Calculated properties

Q: What does r2SCAN-D4//ωB97X-D3(BJ) give for gaseous GaH2(hmds) (name: (bis(trimethylsilyl)amido)dihydridogallium) (remark: not checked against measurements)?
A: The adiabatic IE is 7.66 eV, the adiabatic EA is 0.57 eV and the vertical electron detachment energy of the anion is 1.59 eV.

Q: What does LAK on r2SCAN geometries give for ZnO (P63mc) with Ta on 1.39% of the Zn sites (5.9×10²⁰ cm⁻³) (periodic array of neutral dopants, at the undoped r2SCAN lattice, site symmetry 3m, no spin-orbit coupling) (remark: the same calculation in HSE06 missed its lab check; another form is close in energy, and other methods may prefer it)?
A: The Fermi energy referenced to the VBM is 2.452 eV, the energy upshift ΔE of the fundamental absorption edge is 1.078 eV, the optical effective mass of the conduction electrons is 0.449 m_0 and the plasma energy E_p without background dielectric screening is 1.34 eV.

Q: What does rev-vdW-DF2 give for O/1T-PtSe2 monolayer (single adatom) (remark: not checked against measurements)?
A: The atomic adsorption energy with respect to the isolated atom (negative means binding) is -3.218 eV.

Q: What does r2SCAN on HSE06 geometries give for the N_O-N_O associate in cubic yttrium sesquioxide (charge +2, spin 1, about C2 symmetry, nucleus: O with 4 Y at 2.17 to 2.36 Å, 4.66 Å from the atom with the most spin, mean of 2 alike)?
A: The oxygen-17 quadrupole coupling constant (QCC) is -0.84 MHz and the spin density integrated over the atom's Voronoi cell is 0.005 electrons.

Task: estimate the DFT (r2SCAN) result for Br at the Σ3 (112)[1-10] symmetric tilt grain boundary in bcc Mo (one solute atom per 0.73 nm²) (remark: not checked against measurements).
Answer: solute segregation energy at the fracture surface, lowest-energy site of both surfaces, relative to a substitutional site in bulk Mo (negative means attraction to the surface) -6.69 eV

Q: What does B3LYP-D4/C-PCM with no outer waters give for the water-solvated [Mn(H3SiO4)2(H2O)4] complex (octahedral, sextet, ligand bound by 2 O, protonated at O ×6; ligand, in any protonation state: silicate)?
A: The O–H bond length for the most positively charged H is 0.971 Å, the E_ZPE is 505.2 kJ mol⁻¹ and the number of atoms coordinated to Mn is 6.

Q: What does TASK give for a near-interface carbon interstitial in SiO2/4H-SiC(1-100) (0.9 Å into the 4H-SiC from interface 1, bonded to 3 C at charge +2, bonded to 3 C + 1 Si at charge -2) (remark: one site in one model; shallow levels aren't counted; includes a wider rearrangement of the stack; the defect moves or rebonds away from this site)?
A: The stable charge state at the VBM of 4H-SiC is 2 e and the most stable charge state when E_F lies at the CBM of 4H-SiC is -1 e.

Task: estimate the HSE06 at r2SCAN's lattice result for the Hf_Al-C_N associate in wurtzite aluminium nitride (charge 0, C3v symmetry, atom: the defect's C, with 3 Al and 1 Hf as neighbours).
Answer: ω_E (stiffest axis, all other atoms clamped) 772 cm^-1

Q: What does r2SCAN+rVV10 give for the band of the rock of CH3 bonded to Si (mixed with the antisymmetric Si-C stretch of CH3 bonded to Si; the 2nd highest in wavenumber of 3 such; 2 modes per cell) at the reacting site after the step Hf-O-H* + SiMe3(NMe2) → Hf-O-SiMe3* + HNMe2 (earlier: HfCl4 binds at O-H and loses Cl as HCl, then H2O replaces the grafted group's Cl with OH, releasing HCl (three times)) on OH-terminated α-cristobalite SiO2(101) with 4.9 single Si-OH groups per nm² (1.6 nm² cell) (remark: the product may have lower forms)?
A: The weight of the assigned motion in the band is 59 %.

Q: What does optB88-vdW on rev-vdW-DF2 geometries give for an ordered monolayer of the carboxylic acid C12H24O3 (R-COOH → RCOO* + ½ H2, R = 11-hydroxyundecyl) on pristine (110) face of RuAl (3.19 molecules per nm², 2 per cell) (remark: not checked against measurements; r2SCAN+rVV10's magnetism here may be an artefact)?
A: The energy of reaction per attached molecule starting from the unfunctionalised substrate and the gas (negative if downhill) is -2.64 eV.

Task: estimate the DFT (r2SCAN) result for an O atom (bonded to 3 In and 1 Ga; 3.60 Å from the defect) at interstitial H (charge -1; as a hydroxyl; nearest metals Zn at 2.4 Å, In at 2.7 Å, In at 3.1 Å, Ga at 3.1 Å and Ga at 3.2 Å) in amorphous indium gallium zinc oxide with an atomic ratio of In:Ga:Zn = 4:1:1 (remark: not checked against measurements; a learned potential made the glass; it may ionize in a larger cell; metals trap two of the electrons, and in HSE06 such forms are almost never as stable as charge +1; includes a lasting rearrangement of the glass; without the cell's charged background, about 0.2 eV higher per unit of positive charge; with the core hole its sign may differ).
Answer: initial-state chemical shift of the O 1s binding energy from its mean in the defect-free film 0.27 eV and defect-induced initial-state shift in the O 1s binding energy of the same atom 0.03 eV

Q: What does LAK ΔSCF on r2SCAN geometries give for an O atom (neighbours In at 2.05 Å (which has 5 O), In at 2.08 Å (5 O), In at 2.09 Å (5 O)) in amorphous In-Zn oxide (In:Zn = 5:1) (defect-free, quenched sample 4) (remark: not checked against measurements; a learned potential made the glass)?
A: The O 1s core-level binding energy shift relative to the O average in the defect-free film is 0.26 eV.